Within DFT (r2SCAN), MgPb5 (space group Cmcm) is found to have an E_form of 0.0 eV per atom. scheelite-type NaBiW2O8 (space group No. 82) was studied in r2SCAN+rVV10, where its E_form equals -2.2 eV per atom. LiTl(CO3)2 (space group No. 148) was studied in DFT (r2SCAN), where its E_form equals -1.5 eV per atom. CdZn2InTe4 (space group No. 160) was studied in r2SCAN+rVV10, where its E_form equals -0.5 eV per atom. β-Li3Sb was studied in HSEsol, where its E_form equals -0.7 eV per atom. Within DFT-PBE, Zr3Pd4Bi4 (space group P-43m) is found to have an E_form of -0.5 eV per atom. Ba4CuFe3O12 (space group No. 229) was studied in r2SCAN+U, where its E_form equals -2.0 eV per atom. CsVMnAs2 (space group No. 66) was studied in r2SCAN+rVV10, where its E_form equals -0.6 eV per atom. Lu4Bi2O9 (space group No. 12) was studied in DFT (r2SCAN), where its E_form equals -2.9 eV per atom. FeIn3O6 (space group No. 187) was studied in r2SCAN+U, where its E_form equals -1.8 eV per atom. Hf3Zr3N (space group R-3) was studied in DFT-PBEsol, where its E_form equals -0.6 eV per atom. Within DFT-PBE, KSiF5 (space group No. 102) is found to have an E_form of -3.1 eV per atom. Within DFT (r2SCAN), TbRu2Si2 (space group I4/mmm) is found to have an E_form of -1.0 eV per atom. K3Mn4F13 (space group No. 139) was studied in DFT (r2SCAN), where its E_form equals -2.9 eV per atom. Li10Fe2N7 (space group No. 1) was studied in DFT (r2SCAN), where its E_form equals -0.4 eV per atom. LiMnCoGe (space group F-43m) was studied in DFT-PBE, where its E_form equals -0.2 eV per atom. NaMg3InTe5 (space group No. 4) was studied in r2SCAN+rVV10, where its E_form equals -0.9 eV per atom. DySbTe (space group No. 129) was studied in DFT-PBE, where its E_form equals -1.1 eV per atom. Within DFT (r2SCAN), MgIrAl (space group No. 43) is found to have an E_form of -0.6 eV per atom. Rb2Pd3S4 (space group No. 70) was studied in r2SCAN+rVV10, where its E_form equals -0.9 eV per atom. Within r2SCAN+rVV10, RbTl4Cl5 (space group No. 83) is found to have an E_form of -1.4 eV per atom. Within DFT (r2SCAN), Ir2SiB (space group No. 62) is found to have an E_form of -0.3 eV per atom. Within hybrid DFT (HSE06), BaLuCuSeS2 (space group Cmcm) is found to have an E_form of -1.8 eV per atom. Within DFT (r2SCAN), Nb2CN (space group No. 166) is found to have an E_form of -0.9 eV per atom. Within r2SCAN+U, CoF3 (space group No. 167) (NM calculation) is found to have an E_form of -2.0 eV per atom. Experiment gives CoF3 (rhombic) a formation enthalpy of -811 kJ/mol, or -2.1 eV/atom. Within r2SCAN+rVV10, Ti2PbC MAX phase is found to have an E_form of -0.7 eV per atom. Within r2SCAN+rVV10, LiGeP (space group P63mc) is found to have an E_form of -0.3 eV per atom. Within r2SCAN+U, Li2CrSiO4 (space group No. 112) is found to have an E_form of -2.5 eV per atom. CuZnI3 (space group No. 20) was studied in r2SCAN+rVV10, where its E_form equals -0.5 eV per atom. Within r2SCAN+rVV10, TlAg2AsSe4 (space group No. 121) is found to have an E_form of -0.2 eV per atom. Within DFT (r2SCAN), ScTiVH7 (space group No. 63) is found to have an E_form of -0.4 eV per atom. Within DFT (r2SCAN), La2CuGaO6 (space group No. 87) is found to have an E_form of -2.6 eV per atom.